Simulation summary

formula; space group; system; theory; remark; result
Cs2SCl2Br4; I4/mmm, no. 139; -; HLE16; -; "mean electronic relative permittivity 2.997; long-wavelength refractive index (mean over directions) 1.731; birefringence (extraordinary less ordinary index) -0.117"
O3-NaCoO2; R-3m, no. 166; +1% [1-100] uniaxial strain; PBEsol; doubtful; "mean electronic relative permittivity 8.258; long-wavelength refractive index (mean over directions) 2.874"
CaCdC2O6; R-3; on the lattice of CaMgC2O6; PBEsol; -; "mean electronic relative permittivity 3.180; long-wavelength refractive index (mean over directions) 1.783; birefringence (extraordinary less ordinary index) -0.221"
ordered Hg0.25Zn0.75S; P3m1, no. 156; -; r2SCAN; doubtful; "mean electronic relative permittivity 6.131; long-wavelength refractive index (mean over directions) 2.476"